Compound  System  Theory  Remark  Result
isolated neutral Al–Ti atom pair  collision treated classically, repulsive wall only, lowest state found, as a function of relative translational energy  scalar-relativistic MP2  not checked against measurements; less sure, as one determinant describes the pair poorly  diffusion cross section at 100 eV 3.16 Å²; diffusion cross section at 300 eV 1.75 Å²; diffusion cross section at 1000 eV 0.765 Å²; diffusion cross section at 3000 eV 0.340 Å²
isolated neutral Ne–Rh atom pair  collision treated classically, repulsive wall only, lowest state found, as a function of relative translational energy  scalar-relativistic r2SCAN  not checked against measurements  diffusion cross section at 100 eV 3.15 Å²; diffusion cross section at 300 eV 1.84 Å²; diffusion cross section at 1000 eV 0.926 Å²; diffusion cross section at 3000 eV 0.436 Å²
an isolated pair of neutral Al and Tl atoms  lowest electronic state found, classical scattering by the repulsive part of the potential, by centre-of-mass energy  scalar-relativistic r2SCAN  not checked against measurements  diffusion cross section at 100 eV 4.13 Å²; diffusion cross section at 300 eV 2.55 Å²; diffusion cross section at 1000 eV 1.32 Å²; diffusion cross section at 3000 eV 0.659 Å²
an isolated pair of neutral O and Ag atoms  lowest electronic state found, classical scattering by the repulsive part of the potential, by centre-of-mass energy  scalar-relativistic CCSD(T)  not checked against measurements  diffusion cross section at 100 eV 2.76 Å²; diffusion cross section at 300 eV 1.64 Å²; diffusion cross section at 1000 eV 0.841 Å²; diffusion cross section at 3000 eV 0.385 Å²
isolated neutral H–W atom pair  collision treated classically, repulsive wall only, lowest state found, as a function of relative translational energy  scalar-relativistic LDA  not checked against measurements  diffusion cross section at 100 eV 1.18 Å²; diffusion cross section at 300 eV 0.581 Å²; diffusion cross section at 1000 eV 0.225 Å²; diffusion cross section at 3000 eV 0.0834 Å²
isolated neutral S–In atom pair  collision treated classically, repulsive wall only, lowest state found, as a function of relative translational energy  scalar-relativistic ωB97M-V  not checked against measurements  diffusion cross section at 100 eV 4.00 Å²; diffusion cross section at 300 eV 2.43 Å²; diffusion cross section at 1000 eV 1.29 Å²
isolated neutral Mn–La atom pair  collision treated classically, repulsive wall only, lowest state found, as a function of relative translational energy  scalar-relativistic PBE0  not checked against measurements  diffusion cross section at 100 eV 4.05 Å²; diffusion cross section at 300 eV 2.65 Å²; diffusion cross section at 1000 eV 1.49 Å²; diffusion cross section at 3000 eV 0.792 Å²
isolated neutral Ga–I atom pair  collision treated classically, repulsive wall only, lowest state found, as a function of relative translational energy  scalar-relativistic CCSD(T)  not checked against measurements  diffusion cross section at 100 eV 4.67 Å²; diffusion cross section at 300 eV 2.96 Å²
isolated neutral F–Mg atom pair  collision treated classically, repulsive wall only, lowest state found, as a function of relative translational energy  scalar-relativistic CCSD(T)  not checked against measurements  diffusion cross section at 100 eV 2.11 Å²; diffusion cross section at 300 eV 1.02 Å²; diffusion cross section at 1000 eV 0.431 Å²; diffusion cross section at 3000 eV 0.169 Å²
an isolated pair of neutral Rh and Pb atoms  lowest electronic state found, classical scattering by the repulsive part of the potential, by centre-of-mass energy  scalar-relativistic LDA  not checked against measurements  diffusion cross section at 100 eV 5.62 Å²; diffusion cross section at 300 eV 3.71 Å²; diffusion cross section at 1000 eV 2.14 Å²; diffusion cross section at 3000 eV 1.20 Å²
an isolated pair of neutral Si and Cl atoms  lowest electronic state found, classical scattering by the repulsive part of the potential, by centre-of-mass energy  scalar-relativistic ωB97M-V  not checked against measurements  diffusion cross section at 100 eV 3.16 Å²; diffusion cross section at 300 eV 1.68 Å²; diffusion cross section at 1000 eV 0.745 Å²; diffusion cross section at 3000 eV 0.310 Å²
an isolated pair of neutral S and Bi atoms  lowest electronic state found, classical scattering by the repulsive part of the potential, by centre-of-mass energy  scalar-relativistic CCSD(T)  not checked against measurements; less sure, as one determinant describes the pair poorly  diffusion cross section at 3000 eV 0.763 Å²
isolated neutral Ge–Hf atom pair  collision treated classically, repulsive wall only, lowest state found, as a function of relative translational energy  scalar-relativistic ωB97M-V  not checked against measurements  diffusion cross section at 100 eV 4.57 Å²; diffusion cross section at 300 eV 2.92 Å²; diffusion cross section at 1000 eV 1.65 Å²; diffusion cross section at 3000 eV 0.928 Å²
isolated neutral Co–Xe atom pair  collision treated classically, repulsive wall only, lowest state found, as a function of relative translational energy  scalar-relativistic ωB97M-V  not checked against measurements  diffusion cross section at 100 eV 4.41 Å²; diffusion cross section at 300 eV 2.79 Å²; diffusion cross section at 1000 eV 1.54 Å²; diffusion cross section at 3000 eV 0.811 Å²
isolated neutral Mg–Ar atom pair  collision treated classically, repulsive wall only, lowest state found, as a function of relative translational energy  scalar-relativistic ωB97M-V  not checked against measurements  diffusion cross section at 100 eV 3.12 Å²; diffusion cross section at 300 eV 1.57 Å²; diffusion cross section at 1000 eV 0.707 Å²; diffusion cross section at 3000 eV 0.287 Å²
isolated neutral Cr–Br atom pair  collision treated classically, repulsive wall only, lowest state found, as a function of relative translational energy  scalar-relativistic CCSD(T)  not checked against measurements; less sure, as one determinant describes the pair poorly  diffusion cross section at 100 eV 3.93 Å²; diffusion cross section at 300 eV 2.40 Å²; diffusion cross section at 1000 eV 1.24 Å²
isolated neutral H–Fe atom pair  collision treated classically, repulsive wall only, lowest state found, as a function of relative translational energy  scalar-relativistic PBE0  not checked against measurements  diffusion cross section at 100 eV 0.744 Å²; diffusion cross section at 300 eV 0.348 Å²; diffusion cross section at 1000 eV 0.121 Å²; diffusion cross section at 3000 eV 0.0346 Å²
isolated neutral Ni–Hf atom pair  collision treated classically, repulsive wall only, lowest state found, as a function of relative translational energy  scalar-relativistic ωB97M-V  not checked against measurements  diffusion cross section at 100 eV 3.94 Å²; diffusion cross section at 300 eV 2.61 Å²; diffusion cross section at 1000 eV 1.54 Å²; diffusion cross section at 3000 eV 0.866 Å²
isolated neutral K–Nb atom pair  collision treated classically, repulsive wall only, lowest state found, as a function of relative translational energy  scalar-relativistic PBE0  not checked against measurements  diffusion cross section at 100 eV 4.16 Å²; diffusion cross section at 300 eV 2.49 Å²; diffusion cross section at 1000 eV 1.28 Å²; diffusion cross section at 3000 eV 0.614 Å²
isolated neutral Cu–Tc atom pair  collision treated classically, repulsive wall only, lowest state found, as a function of relative translational energy  scalar-relativistic ωB97M-V  not checked against measurements  diffusion cross section at 100 eV 3.89 Å²; diffusion cross section at 300 eV 2.46 Å²; diffusion cross section at 1000 eV 1.39 Å²; diffusion cross section at 3000 eV 0.757 Å²
isolated neutral K–Sb atom pair  collision treated classically, repulsive wall only, lowest state found, as a function of relative translational energy  scalar-relativistic r2SCAN  not checked against measurements  diffusion cross section at 100 eV 4.78 Å²; diffusion cross section at 300 eV 2.81 Å²; diffusion cross section at 1000 eV 1.42 Å²; diffusion cross section at 3000 eV 0.699 Å²
isolated neutral Ag–Lu atom pair  collision treated classically, repulsive wall only, lowest state found, as a function of relative translational energy  scalar-relativistic Hartree-Fock  not checked against measurements  diffusion cross section at 100 eV 5.05 Å²; diffusion cross section at 300 eV 3.28 Å²; diffusion cross section at 1000 eV 1.93 Å²; diffusion cross section at 3000 eV 1.10 Å²
an isolated pair of neutral O and Ru atoms  lowest electronic state found, classical scattering by the repulsive part of the potential, by centre-of-mass energy  scalar-relativistic r2SCAN  not checked against measurements  diffusion cross section at 100 eV 2.45 Å²; diffusion cross section at 300 eV 1.54 Å²; diffusion cross section at 1000 eV 0.808 Å²; diffusion cross section at 3000 eV 0.368 Å²
isolated neutral B–Pd atom pair  collision treated classically, repulsive wall only, lowest state found, as a function of relative translational energy  scalar-relativistic r2SCAN  not checked against measurements  diffusion cross section at 100 eV 2.27 Å²; diffusion cross section at 300 eV 1.37 Å²; diffusion cross section at 1000 eV 0.631 Å²; diffusion cross section at 3000 eV 0.273 Å²